First-principles data

[PBEsol] AuRbO2 (space group No. 63), +1.6% biaxial strain in the (001) plane: maximum distance from Rb to its first-shell neighbors = 3.023 Å, strain component in the direction normal to (001) = -0.398 %
[PBE] PbSrRb2Br6 (space group No. 14), -2.4% uniaxial strain along [100]: maximum distance from Rb to its first-shell neighbors = 4.157 Å, mean lateral strain ε_lat = 0.596 %
[PBEsol] Cu2KRbO4 (space group No. 38): maximum distance from Rb to its first-shell neighbors = 2.878 Å
[PBE] NaRbH2O2 (space group No. 6), +1% biaxial strain in the (001) plane (remark: doubtful): maximum distance from Rb to its first-shell neighbors = 3.575 Å
[PBEsol] K3Rb2Cl5 (space group No. 12), -1.2% biaxial strain in the (010) plane: maximum distance from Rb to its first-shell neighbors = 3.317 Å, strain component in the direction normal to (010) = 0.945 %
[PBE] FeRbTe2 (space group No. 15), +0.75% biaxial strain in the (100) plane: maximum distance from Rb to its first-shell neighbors = 3.958 Å, strain component in the direction normal to (100) = -0.915 %